Computed values

According to r2SCAN+rVV10, C₆H₄N₂O₇U (C2) has a number of 6d electrons per uranium atom in filled states of 1.7, a band center ε_6d − E_VBM of occupied U states of -3.46 eV, a number of 5f electrons per uranium atom in filled states of 2.6, a band center ε_5f − E_VBM of occupied U states of -1.66 eV, a number of 2p electrons per carbon atom in filled states of 2.4 and a band center ε_2p − E_VBM of occupied C states of -5.50 eV.
At the r2SCAN level, CaAgSi₂ (Cmcm) shows a number of 4d electrons per silver atom in filled states of 9.8, an Ag 4d-band center vs. EF (occupied states) of -5.54 eV, a number of 3p electrons per silicon atom in filled states of 3.4 and a Si 3p-band center vs. EF (occupied states) of -3.38 eV.
At the r2SCAN level, Ba₂IrPtSn₄ (Amm2) shows a number of 5s electrons per tin atom in filled states of 1.6, a Sn 5s-band center vs. EF (occupied states) of -7.34 eV, a number of 5p electrons per tin atom in filled states of 2.9 and a Sn 5p-band center vs. EF (occupied states) of -2.92 eV.
At the r2SCAN level, Zr₄Ru₂In₅ (P2/m) shows a number of 4d electrons per zirconium atom in filled states of 3.0, a Zr 4d-band center vs. EF (occupied states) of -2.12 eV, a number of 4d electrons per ruthenium atom in filled states of 7.3, a Ru 4d-band center vs. EF (occupied states) of -2.51 eV, a number of 5s electrons per indium atom in filled states of 1.1 and an In 5s-band center vs. EF (occupied states) of -5.77 eV.
At the r2SCAN level, TaNb₂W₃Mo₆ (Immm) shows a number of 5d electrons per tantalum atom in filled states of 3.9, a Ta 5d-band center vs. EF (occupied states) of -2.48 eV, a number of 4d electrons per niobium atom in filled states of 4.2, a Nb 4d-band center vs. EF (occupied states) of -2.46 eV, a number of 5d electrons per tungsten atom in filled states of 4.8 and a W 5d-band center vs. EF (occupied states) of -2.67 eV.
According to r2SCAN+rVV10, AsTe (Fm3̄m) has a number of 4s electrons per arsenic atom in filled states of 1.9, an As 4s-band center vs. EF (occupied states) of -10.81 eV, a number of 4p electrons per arsenic atom in filled states of 3.3, an As 4p-band center vs. EF (occupied states) of -3.57 eV, a number of 5s electrons per tellurium atom in filled states of 1.9 and a Te 5s-band center vs. EF (occupied states) of -11.79 eV.
According to r2SCAN, Sc₄RhBi (P2₁/m) has a number of 6p electrons per bismuth atom in filled states of 4.0 and a Bi 6p-band center vs. EF (occupied states) of -3.27 eV.
At the r2SCAN level, Ti2IrPd (Fm-3m) shows a number of 3d electrons per titanium atom in filled states of 2.8, a Ti 3d-band center vs. EF (occupied states) of -2.69 eV, a number of 5d electrons per iridium atom in filled states of 8.0, an Ir 5d-band center vs. EF (occupied states) of -3.80 eV, a number of 4d electrons per palladium atom in filled states of 9.2 and a Pd 4d-band center vs. EF (occupied states) of -4.11 eV.